Simulation summary

r2SCAN predicts that La4AsSe7 (P-4m2) (on the lattice of La4AsTe7) has a density of states within about 0.4 eV of the Fermi energy of 0.213 states/eV per atom.

LDA predicts that 1T-PtS2 (P-3m1) (+3.38% shear strain between [1-100] and [0001]) (remark: doubtful: it relaxed to a cell whose proportions differ from the given one's by over 8%) has a ΔE vs. the undeformed cell of 3.461 meV per atom and a τ_shear of 1.944 GPa.

r2SCAN predicts that W2TaC2 (R-3m) has a density of states within about 0.2 eV of the Fermi energy of 0.359 states/eV per atom.

LDA predicts that C4O6 (P21/c) has a calculated smallest direct gap of 3.389 eV.

SCAN gives IrGe (Pnma) (+1.8% shear strain between [100] and [001]) a calculated E_g of 0.00 eV. Measurements on unstrained IrGe (B13, MnP type, Pnma) find a band gap of 0 eV (a metal, no gap).

SCAN+rVV10 predicts that Xe (Fm-3m) has an atomic volume of 58.4 A^3/atom.

PBEsol predicts that AlGa4In3P8 (Pm) (+6.75% shear strain between [100] and [010]) has a CBM effective mass of 0.12 m_e.

r2SCAN gives Mg3CuO4 (R-3m) a calculated density of 4.482 g/cm3, a mean nearest-neighbour distance of 2.092 Å, an a-axis lattice constant of 2.975 Å, a cell parameter along the c axis of 58.15 Å and an average nearest-neighbor distance at the 6-coordinate Cu site of 2.126 Å.

r2SCAN predicts that NiSi2 (Fm-3m) has a softest optical mode frequency at q = 0 (negative if unstable) of 318.4 cm⁻¹.

MACE-MPA-0 (machine-learned potential) predicts that V3B4 (Immm) (+1.5% uniaxial strain along [001]) has a ΔE vs. the undeformed cell of 3.630 meV per atom and a uniaxial stress (+ tensile, − compressive) of 9.002 GPa.

PET-OMat-S (machine-learned potential) gives Sc2Y3SiTe5 (C2/m) (-0.8% biaxial strain in the (010) plane) an atomic volume of 29.2 A^3/atom.

MACE-MPA-0 (machine-learned potential) gives YGeNO2 (I212121) (remark: without LO-TO splitting) a highest optical phonon frequency at Γ of 803 cm⁻¹.

PBEsol gives Ga4InP4Sb (Imm2) (+1% biaxial strain in the (001) plane) an atomic volume of 22.7 A^3/atom.

LDA predicts that SnIn2ZnO6 (R3) has a harmonic mean of the directional hole effective masses of 1.922 m_e.

r2SCAN predicts that SnCs2IClBr2 (Pm) has a harmonic mean of the directional hole effective masses of 2.033 m_e.

r2SCAN predicts that Be2Hg2SeTe3 (P3m1) (+0.8% biaxial strain in the (10-10) plane) has a cell parameter along the c axis of 14.34 Å, a calculated density of 6.611 g/cm3, a mean nearest-neighbour distance of 2.534 Å, a shortest Be nearest-neighbour distance of 2.439 Å, a maximum first-shell Be–neighbour separation r_max of 2.566 Å and an out-of-plane strain normal to (10-10) of -0.758 %.